Calculated properties

| crystal | symmetry | case | theory | remark | result |
|---|---|---|---|---|---|
| beta-NaFeO2-type zinc germanium nitride | - | missing germanium atom (v_Ge) | r2SCAN with HSE06 band edges | further charges may be stable | charge-state transition level (4+/3+) referenced to the VBM 0.43 eV; charge-state transition level (4+/3+) under the CBM 2.82 eV; charge-state transition level (3+/2+) referenced to the VBM 0.57 eV; charge-state transition level (3+/2+) under the CBM 2.68 eV; charge-state transition level (2+/+) referenced to the VBM 1.23 eV; charge-state transition level (2+/+) under the CBM 2.02 eV |
| S2 Se4 W3 | P6̄m2 | substitutional fluorine impurity at the selenium site (F_Se), Wyckoff position 2g (0, 0, 0.4) | HSE06 | further charges may be stable; The perfect crystal gains by a distortion that a defect or a carrier set off in another calculation, so it is probably unstable at 0 K, and these numbers are for the undistorted form | charge-state transition level (+/0) referenced to the VBM 0.91 eV; charge-state transition level (+/0) under the CBM 0.16 eV |
| orthorhombic-I zirconium oxide | Pbca | substitutional tantalum impurity at the zirconium site (Ta_Zr) | HSE06 | - | charge-state transition level (+/0) referenced to the VBM 4.67 eV; charge-state transition level (+/0) under the CBM 0.71 eV; charge-state transition level (0/-) referenced to the VBM 5.15 eV; charge-state transition level (0/-) under the CBM 0.23 eV |
| Ga1 In7 P8 | F4̄3m | substitutional oxygen impurity at the phosphorus site (O_P), crystallographic site 16e, x/a = 0.88, y/b = 0.88, z/c = 0.88 | HSE06 | - | charge-state transition level (+/0) referenced to the VBM 1.22 eV; charge-state transition level (+/0) under the CBM 0.19 eV |
| Cd1 Mg1 Se2 | P4̄m2 | substitutional nitrogen impurity at the selenium site (N_Se) | HSE06 | - | charge-state transition level (3+/2+) referenced to the VBM 0.02 eV; charge-state transition level (3+/2+) under the CBM 2.47 eV; charge-state transition level (2+/+) referenced to the VBM 0.06 eV; charge-state transition level (2+/+) under the CBM 2.44 eV; charge-state transition level (+/-) referenced to the VBM 0.53 eV; charge-state transition level (+/-) under the CBM 1.97 eV |
| magnesium sulphide | F4̄3m | missing magnesium atom (v_Mg) | HSE06 | - | charge-state transition level (-/2-) referenced to the VBM 2.00 eV; charge-state transition level (-/2-) under the CBM 2.52 eV |
| double perovskite La₂ZnPtO₆ | - | missing lanthanum atom (v_La) | HSE06 | - | charge-state transition level (2-/3-) referenced to the VBM 0.80 eV; charge-state transition level (2-/3-) under the CBM 2.54 eV |
| Hf3 O8 Ti1 | P1̄ | substitutional chromium impurity at the hafnium site (Cr_Hf), on the 2i (0.22, 0.79, 0.77) site | HSE06 | - | charge-state transition level (2+/+) referenced to the VBM 0.63 eV; charge-state transition level (2+/+) under the CBM 4.04 eV; charge-state transition level (+/0) referenced to the VBM 1.14 eV; charge-state transition level (+/0) under the CBM 3.52 eV; charge-state transition level (0/-) referenced to the VBM 1.69 eV; charge-state transition level (0/-) under the CBM 2.97 eV |
| Bi2O2(SO4) | C2/c | interstitial O | DD-RSH-CAM | - | charge-state transition level (2+/0) referenced to the VBM 0.86 eV; charge-state transition level (2+/0) under the CBM 3.94 eV; charge-state transition level (0/2-) referenced to the VBM 2.32 eV; charge-state transition level (0/2-) under the CBM 2.48 eV |
| Mg2CdS3 | Fdd2 | interstitial H | DD-RSH-CAM | - | charge-state transition level (+/-) referenced to the VBM 3.05 eV; charge-state transition level (+/-) under the CBM 1.42 eV |
| B3 O8 Rb2 Sb1 | P2₁/c | substitutional dysprosium impurity at the rubidium site (Dy_Rb), crystallographic site 4e, x/a = 0.21, y/b = 0.1, z/c = 0.42 | r2SCAN with HSE06 band edges | further charges may be stable; 4f levels left out | charge-state transition level (2+/0) referenced to the VBM 2.88 eV; charge-state transition level (2+/0) under the CBM 2.79 eV |
| Ca3 Hf1 N6 Zr2 | C2/m | substitutional niobium impurity at the hafnium site (Nb_Hf) | DD-RSH-CAM | - | charge-state transition level (+/0) referenced to the VBM 1.54 eV; charge-state transition level (+/0) under the CBM 0.00 eV |
| orthorhombic silicon disulfide | - | substitutional chromium impurity at the silicon site (Cr_Si) | r2SCAN+rVV10 with HSE06 band edges | - | charge-state transition level (+/0) referenced to the VBM 0.41 eV; charge-state transition level (+/0) under the CBM 3.43 eV; charge-state transition level (0/-) referenced to the VBM 1.86 eV; charge-state transition level (0/-) under the CBM 1.98 eV |
| Cu1 Ga1 Mg2 S4 | I4̄2m | substitutional fluorine impurity at the sulfur site (F_S) | HSE06 | - | charge-state transition level (+/0) referenced to the VBM 1.96 eV; charge-state transition level (+/0) under the CBM 1.00 eV; charge-state transition level (0/-) referenced to the VBM 2.04 eV; charge-state transition level (0/-) under the CBM 0.92 eV |
| Ag1 Au1 O2 | P2₁/c | substitutional fluorine impurity at the oxygen site (F_O) | HSE06 | - | charge-state transition level (+/0) referenced to the VBM 1.11 eV; charge-state transition level (+/0) under the CBM 0.71 eV; charge-state transition level (0/-) referenced to the VBM 1.32 eV; charge-state transition level (0/-) under the CBM 0.49 eV |
| Ba2 Ga2 Mg1 P4 | C2/m | missing barium atom (v_Ba) | r2SCAN with HSE06 band edges | further charges may be stable | charge-state transition level (2+/0) referenced to the VBM 0.49 eV; charge-state transition level (2+/0) under the CBM 0.42 eV; charge-state transition level (0/2-) referenced to the VBM 0.77 eV; charge-state transition level (0/2-) under the CBM 0.15 eV |
| lanthanum borogermanate | P3₁ | missing oxygen atom (v_O), Wyck. 3a, frac. coords. 0.01 0.06 0.11 | DD-RSH-CAM | further charges may be stable | charge-state transition level (2+/0) referenced to the VBM 5.74 eV; charge-state transition level (2+/0) under the CBM 2.20 eV |
| chalcopyrite silver aluminum disulfide | I4̄2d | aluminum-on-sulfur antisite (Al_S) | r2SCAN with HSE06 band edges | further charges may be stable | charge-state transition level (0/-) referenced to the VBM 2.29 eV; charge-state transition level (0/-) under the CBM 0.86 eV |
| half-Heusler ScPdSb | - | substitutional selenium impurity at the antimony site (Se_Sb) | r2SCAN with HSE06 band edges | further charges may be stable | charge-state transition level (+/0) referenced to the VBM 0.44 eV; charge-state transition level (+/0) under the CBM 0.03 eV |
| Cd1 Cu2 Se3 Sn1 Te1 | Cm | substitutional nitrogen impurity at the tellurium site (N_Te) | HSE06 | - | charge-state transition level (0/-) referenced to the VBM 0.04 eV; charge-state transition level (0/-) under the CBM 0.56 eV |
| Al1 In1 N2 | Pmc2₁ | substitutional magnesium impurity at the aluminum site (Mg_Al) | HSE06 | further charges may be stable | charge-state transition level (0/-) referenced to the VBM 0.33 eV; charge-state transition level (0/-) under the CBM 2.17 eV |
| Cu2 Hg1 Se2 Si1 Te2 | C2 | substitutional phosphorus impurity at the silicon site (P_Si) | r2SCAN+rVV10 with HSE06 band edges | - | charge-state transition level (+/0) referenced to the VBM 0.71 eV; charge-state transition level (+/0) under the CBM 0.12 eV |
| zinc-blende AlP | F-43m | P on Al's site | r2SCAN with HSE06 band edges | - | charge-state transition level (2+/+) referenced to the VBM 1.19 eV; charge-state transition level (2+/+) under the CBM 1.11 eV; charge-state transition level (+/0) referenced to the VBM 1.65 eV; charge-state transition level (+/0) under the CBM 0.64 eV; charge-state transition level (0/-) referenced to the VBM 2.28 eV; charge-state transition level (0/-) under the CBM 0.01 eV |
| boron nitride | F4̄3m | boron–nitrogen divacancy (v_B–v_N) | r2SCAN | - | charge-state transition level (2+/+) referenced to the VBM 0.64 eV; charge-state transition level (+/0) referenced to the VBM 1.32 eV; charge-state transition level (0/-) referenced to the VBM 1.67 eV; charge-state transition level (-/2-) referenced to the VBM 2.43 eV |
| Cd4 S1 Se1 Te2 | I4̄2m | missing tellurium atom (v_Te) | HSE06 | further charges may be stable | charge-state transition level (2+/0) referenced to the VBM 0.93 eV; charge-state transition level (2+/0) under the CBM 0.44 eV |
| Bi2O3 | P21/c | Mg on Bi's site, site 4e at 0.07 0.13 0.16 | r2SCAN with HSE06 band edges | further charges may be stable | charge-state transition level (+/-) referenced to the VBM 0.79 eV; charge-state transition level (+/-) under the CBM 2.55 eV |
| Ca3 Ga2 N4 | C2/c | missing calcium atom (v_Ca), crystallographic site 4e, x/a = 0, y/b = 0.1, z/c = 0.25 | r2SCAN with HSE06 band edges | - | charge-state transition level (-/2-) referenced to the VBM 0.41 eV; charge-state transition level (-/2-) under the CBM 2.77 eV |
| S5 Th2 | Pbcn | missing sulfur atom (v_S), crystallographic site 8d, x/a = 0.1, y/b = 0.4, z/c = 0.15 | DD-RSH-CAM | - | charge-state transition level (2+/0) referenced to the VBM 0.39 eV; charge-state transition level (2+/0) under the CBM 2.41 eV; charge-state transition level (0/2-) referenced to the VBM 2.53 eV; charge-state transition level (0/2-) under the CBM 0.28 eV |
| Ca2 Hf7 O16 | R3̄ | substitutional niobium impurity at the hafnium site (Nb_Hf), Wyck. 3a, frac. coords. 0 0 0 | HSE06 | - | charge-state transition level (+/0) referenced to the VBM 3.92 eV; charge-state transition level (+/0) under the CBM 2.06 eV; charge-state transition level (2-/3-) referenced to the VBM 5.53 eV; charge-state transition level (2-/3-) under the CBM 0.45 eV |
| antimonselite (antimony(III) selenide) | - | substitutional silicon impurity at the antimony site (Si_Sb), 4c site (0.36, 0.25, 0.96) | r2SCAN+rVV10 with HSE06 band edges | - | charge-state transition level (+/-) referenced to the VBM 0.96 eV; charge-state transition level (+/-) under the CBM 0.45 eV |
| tilasite (CaMg(AsO₄)F) | - | missing fluorine atom (v_F) | DD-RSH-CAM | - | charge-state transition level (+/-) referenced to the VBM 6.08 eV; charge-state transition level (+/-) under the CBM 2.76 eV |
| sinoite (disilicon dinitride oxide) | - | oxygen divacancy (v_O–v_O) | PBE0 | v_O–v_O(+4) may not be converged | charge-state transition level (4+/2+) referenced to the VBM 0.79 eV |